Relaxed structures from a DFT study of In at the coincidence interface of Cu(111) with β-Si3N4(0001)

They can include metastable forms and reference structures, such as a clean host or a free molecule. Learned potentials proposed many of the starting structures, and made any amorphous part.

A slab (Cu60InN32Si24), relaxed in r2SCAN with the first 23 atoms held:
117
Lattice="7.5849 0 0 -3.7924 6.5687 0 0 0 37.65" pbc="T T F"
N 2.398 0.211 15.464
N 6.218 1.977 15.464
Si 0.215 2.674 15.516
N 0.006 4.386 15.549
N 2.779 4.402 15.464
Si -1.581 5.061 15.516
Si 1.384 5.423 15.516
Si 2.376 1.151 16.909
Si 5.415 1.488 16.909
N 1.024 2.183 16.947
N 3.798 2.197 16.91
Si 3.604 3.951 16.909
N -2.411 4.607 16.947
N 1.406 6.37 16.947
Cu 0.073 2.856 18.585
Cu -1.353 5.094 18.585
Cu 1.298 5.21 18.585
Cu 3.698 0.677 18.944
Cu 5.165 2.87 18.944
Cu 2.532 3.043 18.944
Cu 1.276 0.68 18.962
Cu 6.373 0.77 18.962
Cu 3.747 5.14 18.962
In 0.329 1.192 5.459
N 0.164 4.792 6.438
N 6.031 0.872 6.574
N 2.092 0.3 6.736
Si 1.156 3.364 6.684
N 2.588 4.423 6.848
Si 1.617 5.863 6.894
Si -1.319 5.314 6.999
N 3.803 2.216 8.043
Si 2.357 1.22 8.148
Si 5.345 1.408 8.131
N 1.084 2.413 8.184
Si 3.612 3.922 8.156
N -2.314 4.527 8.152
N 1.119 6.357 8.45
N 2.272 0.253 9.624
N 6.22 1.915 9.574
Si 0.178 2.683 9.631
N -0.038 4.379 9.701
N 2.842 4.443 9.652
Si -1.601 5.087 9.694
Si 1.367 5.371 9.769
Si 2.382 1.177 11.097
Si 5.386 1.495 11.077
N 0.993 2.204 11.099
N 3.794 2.183 11.055
Si 3.598 3.902 11.117
N -2.412 4.609 11.129
N 1.413 6.348 11.177
N 6.202 1.97 12.54
N 2.374 0.229 12.552
Si 0.198 2.677 12.573
N 0.004 4.392 12.596
N 2.79 4.384 12.571
Si -1.579 5.073 12.589
Si 1.395 5.411 12.62
Si 2.403 1.168 14.018
Si 5.386 1.512 14.014
N 1.003 2.183 14.024
N 3.798 2.191 14.026
Si 3.603 3.907 14.027
N -2.405 4.617 14.033
N 1.418 6.362 14.046
Cu 0.005 4.387 20.653
Cu -1.214 2.215 20.941
Cu 1.267 2.209 20.926
Cu -2.511 4.383 20.926
Cu 2.495 4.415 20.941
Cu -1.266 6.528 20.941
Cu 1.259 6.567 20.927
Cu 0.005 0.008 20.981
Cu 3.798 2.197 20.958
Cu 0.003 1.477 23.006
Cu 2.523 1.46 22.988
Cu 5.068 1.471 22.989
Cu -1.25 3.67 22.96
Cu 1.246 3.669 22.956
Cu 3.784 3.669 22.988
Cu -2.526 5.843 23.007
Cu 0 5.831 22.96
Cu 2.521 5.85 23.005
Cu 3.793 0.736 25.037
Cu -0.001 2.936 25.05
Cu 2.517 2.93 25.035
Cu 5.055 2.938 25.037
Cu 1.255 5.12 25.049
Cu 1.256 0.742 25.062
Cu 6.32 0.737 25.062
Cu -1.264 5.116 25.051
Cu 3.791 5.125 25.061
Cu 2.521 0.011 27.103
Cu 5.049 0.011 27.111
Cu 7.576 0.013 27.142
Cu -1.27 2.205 27.1
Cu 1.254 2.206 27.112
Cu 3.784 2.202 27.096
Cu -2.533 4.394 27.113
Cu -0.008 4.392 27.125
Cu 2.519 4.394 27.101
Cu 2.499 1.464 29.137
Cu 5.062 1.466 29.137
Cu 3.779 3.684 29.137
Cu -0.014 1.512 29.185
Cu -1.261 3.674 29.186
Cu 1.237 3.675 29.189
Cu -2.51 5.839 29.184
Cu -0.013 5.836 29.186
Cu 2.485 5.834 29.187
Cu 1.25 0.745 31.134
Cu 6.31 0.742 31.136
Cu 3.781 0.786 31.123
Cu 2.555 2.912 31.124
Cu 5.007 2.912 31.123
Cu 3.783 5.126 31.135
